Task: estimate the result of a mean-field microkinetic model on optB88-vdW//rev-vdW-DF2 (worse than guessing on published processes) for thermal ALD of RuAl on Al-terminated RuAl(100) from Ru(dmbd)(CO)3, then Al(CH3CH(CH2)CH3)3 (doses: 10 Pa for 2 s then 100 Pa for 10 s, with 5 s purges, dmbd: 2,3-dimethylbutadiene) (remark: this model missed its lab check; growth from the precursor alone may be false; the model has no sink for the precursor's carbon, so any that stays limits growth; the cycles deposit an excess of the co-reactant's metal, with solid Al2O3 favoured; the co-reactant alone keeps depositing its own metal).
Answer: net Al growth per cycle (300 °C) 430 atoms/nm²

Task: estimate the result of a mean-field microkinetic model on RPBE//rev-vdW-DF2 (worse than guessing on published processes) for thermal ALD of NiAl on Al-terminated NiAl(100) from Ni(CO)4, then Al(CH3)3 (doses: 10 Pa for 2 s then 100 Pa for 10 s, with 5 s purges) (remark: this model missed its lab check; growth from the precursor alone may be false; the model has no sink for the precursor's carbon, so any that stays limits growth; saturation is unsure, as dense layers rebuild the surface; the cycles deposit an excess of the co-reactant's metal, with solid C favoured; not yet steady).
Answer: net Al growth per cycle (400 °C) 5.3 atoms/nm² and net Ni growth per cycle (400 °C) 0.00 atoms/nm²

Task: estimate the result of a mean-field microkinetic model on optB88-vdW//rev-vdW-DF2 (worse than guessing on published processes) for thermal ALD of CuAl2 on Al-terminated θ-CuAl2(001) from Cu(P(CH3)3)(acac), then Al(CH3CH(CH2)CH3)3 (doses: 10 Pa for 2 s then 100 Pa for 10 s, with 5 s purges, acac: acetylacetonate) (remark: this model missed its lab check; the precursor already loosens a ligand as it lands; the model has no sink for the precursor's carbon, so any that stays limits growth; saturation is unsure, as dense layers rebuild the surface; no growth of CuAl2, with solid Al2O3 favoured; that may be false, as this functional puts deposition too far uphill; the co-reactant alone keeps depositing its own metal).
Answer: net Al growth per cycle (400 °C) 0.53 atoms/nm² and net Cu growth per cycle (400 °C) 0.00 atoms/nm²

Q: What does a mean-field microkinetic model on rev-vdW-DF2 (worse than guessing on published processes) give for RhAl-on-RhAl(110) thermal ALD (Al/Rh-terminated starting surface, Rh(CH2CHCH2)(CO)2 pulse then Al(CH3)3 pulse) (doses: 10 Pa for 2 s then 100 Pa for 10 s, with 5 s purges) (remark: this model missed its lab check; the model has no sink for the precursor's carbon, so any that stays limits growth; growth, off the film's composition, with solid C favoured; the co-reactant alone keeps depositing its own metal)?
A: The net Al growth per cycle (400 °C) is 1.9 atoms/nm² and the net Rh growth per cycle (400 °C) is 0.73 atoms/nm².

Task: estimate the result of a mean-field microkinetic model on r2SCAN+rVV10//rev-vdW-DF2 (worse than guessing on published processes) for thermal ALD of Ni2Al3 on Al-terminated Ni2Al3(10-11) from Ni(EtCp)2, then AlCl3, then H2 (doses: 10 Pa for 2 s then 100 Pa for 10 s then 100 Pa for 10 s, with 5 s purges) (remark: this model missed its lab check; the model has no sink for the precursor's carbon, so any that stays limits growth; no growth of Ni2Al3, with solid C favoured; that may be false, as this functional puts deposition too far uphill; not yet steady).
Answer: net Al growth per cycle (400 °C) -0.011 atoms/nm² and net Ni growth per cycle (400 °C) -0.0063 atoms/nm²

Q: What does a mean-field microkinetic model on r2SCAN+rVV10//rev-vdW-DF2 (worse than guessing on published processes) give for thermal ALD of CuAl on Al/Cu-terminated η2-CuAl(001) (axes b < c < a) from [Cu(iPr-amd)]2, then Al(C2H5)3 (doses: 10 Pa for 2 s then 100 Pa for 10 s, with 5 s purges, iPr-amd: N,N'-diisopropylacetamidinate) (remark: this model missed its lab check; growth from the precursor alone may be false; the precursor already loosens a ligand as it lands; the model has no sink for the precursor's carbon, so any that stays limits growth; no growth of CuAl, with solid Al4C3 favoured; that may be false, as this functional puts deposition too far uphill; the co-reactant alone keeps depositing its own metal)?
A: The net Al growth per cycle (200 °C) is 0.00 atoms/nm² and the net Cu growth per cycle (200 °C) is 0.00 atoms/nm².

Task: estimate the result of a mean-field microkinetic model on optB88-vdW//rev-vdW-DF2 (worse than guessing on published processes) for thermal ALD of ZrAl3 on Al-terminated D023-ZrAl3(110) from ZrCl4, then Al(N(CH3)2)3, then H2 (doses: 10 Pa for 2 s then 100 Pa for 10 s then 100 Pa for 10 s, with 5 s purges) (remark: this model missed its lab check; saturation is unsure, as dense layers rebuild the surface; self-limited growth, with solid C favoured).
Answer: net Al growth per cycle (300 °C) 1.4 atoms/nm² and net Zr growth per cycle (300 °C) 0.45 atoms/nm²